DFT results

According to r²SCAN, an O atom (bonded to 1 Ga and 2 Zn; to 1 Ga and 3 Zn without the defect; 3.96 Å from the defect) at an O vacancy holding one H (charge +1; as H on metal; the missing O was bonded to 1 In, 1 Ga and 2 Zn; nearest metals Ga at 1.9 Å, Zn at 2.3 Å, Zn at 2.4 Å, In at 2.5 Å and Zn at 3.2 Å) in amorphous InGaZnO4 (remark: such values missed their lab check; a learned potential made the glass; the sign means little, as η is near 1) has a quadrupole coupling C_Q of ¹⁷O of 5.20 MHz and a field-gradient asymmetry η of 0.96.